Calculations on the (110) surface of ZrAu in P4/mmm (t_film = 10.7 Å) with r²SCAN yield a surface energy γ of 1.47 J m⁻².
With MS-B86bl, we obtain for the neutral point defect Vac_Sb (site 2 of 2) in CsKMg2Sb2 in P4mm (vs. pure elements, 24 atoms/cell) (remark: doubtful: it includes the strain energy of another functional's geometry) a formation energy of 3.20 eV.
With PET-OMAD-S (machine-learned potential), we obtain for Sr2CaLaTe4 in P2/m a Debye characteristic temperature from elastic data of 202.6 K.
Calculations on GaAlTe3 in Cc with HSE06 yield a lattice parameter a of 7.293 Å, a lattice parameter b of 12.83 Å, a c-axis lattice parameter of 7.250 Å, a density of 4.947 g cm⁻³, a mean nearest-neighbour (NN) spacing of 2.600 Å and a lattice parameter β (conventional cell) of 108.4 degrees.
Calculations on the (010) surface of NbPd2 in Immm (11.7 Å film) with TASK yield a work function Φ of 3.77 eV.
With LDA, we obtain for a film, in (001) orientation, of aluminum (about 12 Å thick, with niobium in place of the outermost aluminum) a work function Φ of 5.21 eV.
Calculations on the neutral point defect In_Mg (site 3 of 3) in Mg5In in Cmmm (indium-rich, 36 atoms/cell) with r²SCAN yield a formation energy of -0.37 eV.
With r²SCAN, we obtain for Ca3NTe in R-3m a lattice parameter a of 6.869 Å and a c-axis lattice parameter of 8.418 Å.
Calculations on UPdAu4 in F-43m with r²SCAN yield a calculated bandgap energy of 0.00 eV.
With BEEF-vdW, we obtain for the point defect Au_Cd (site 5 of 5) in Cd5ZnSe5Te in Pmm2 (1 in every 10 substituted) (remark: doubtful) a cell spin magnetic moment of 0.406 μB and a highest spin magnetic moment among all atomic sites of 0.097 μB.
With HSE06, we obtain for the (110) surface of Zr2Pt3Si4 in Cmce (10.1 Å film) a density of electronic states g(E) within roughly 0.2 eV on either side of the Fermi level of 0.249 states/eV per atom.
Calculations on I substituting for Se (next to 3 Cd and 1 Zn) in Cd3Zn5S5Se3 in Pm (1 in 6) with HSE06 yield a calculated largest energy gap near the Fermi level of 2.084 eV and a calculated highest occupied to lowest unoccupied eigenvalue gap of 0.000 eV.